Computed values

| Formula | Symmetry | Case | Method | Remark | Result | experiment |
|---|---|---|---|---|---|---|
| TiGe3 | Cmcm | on the lattice of ScGe3 | optB88-vdW | - | DOS within ~0.2 eV of E_F 0.470 states/eV per atom | - |
| Bi₂HgHf₆ | P6̄2m | - | HSE06 | - | DOS within ~0.2 eV of E_F 0.423 states/eV per atom | - |
| GeSiC2 | R3m | - | LDA | - | DOS within ~0.2 eV of E_F 0.170 states/eV per atom | - |
| TaTiVB₃ | Imm2 | - | MS2 | - | DOS within ~0.2 eV of E_F 0.267 states/eV per atom | - |
| PbSnAs₂ | R3m | on the lattice of SnSbAs2 | rVV10 | - | DOS within ~0.2 eV of E_F 0.530 states/eV per atom; average v_F 6.463 10⁵ m/s | - |
| PdMn | P4/mmm | - | HSE06 | not the ground state | DOS within ~0.2 eV of E_F 0.345 states/eV per atom; spin polarization ratio near the Fermi energy -18.04 %; maximum site-projected spin moment 4.493 μ_B | PdMn (CuAuI type, P4/mmm): ordered moment = 4.4 μB (for Mn, 298 K, neutron diffraction) |
| RhVCoSe₄ | Cm | - | r2SCAN | - | DOS within ~0.2 eV of E_F 0.328 states/eV per atom; spin polarization ratio near the Fermi energy 94.71 %; maximum site-projected spin moment 1.749 μ_B | - |
| ZrTaNi2Ge4 | P4mm | +3.6% shear strain between [001] and [100] | LDA | - | DOS within ~0.2 eV of E_F 0.763 states/eV per atom | - |
| Cu₂Au₃Ba | P6/mmm | on the lattice of BaPt3Cu2 | PBEsol | - | DOS within ~0.2 eV of E_F 0.373 states/eV per atom; Hill shear modulus 53.25 GPa; Young's modulus E in the Hill approximation 143.7 GPa; second-order elastic constant C11 230.2 GPa; second-order elastic constant C12 121.2 GPa; second-order elastic constant C13 120.8 GPa | - |
| ordered Hf₀.₂Zr₀.₈Zn | P4/mmm | -0.8% uniaxial strain along [100] | OFR2 | - | DOS within ~0.2 eV of E_F 0.277 states/eV per atom | - |
| Sc4ZrNi5 | P4/mmm | +4.5% shear strain between [001] and [100] | r2SCAN | - | DOS within ~0.2 eV of E_F 0.752 states/eV per atom; strain energy per atom 5.158 meV per atom; shearing stress (τ) 2.201 GPa | - |
| hcp copper | - | - | PBEsol | - | DOS within ~0.2 eV of E_F 0.324 states/eV per atom; average v_F 9.607 10⁵ m/s | - |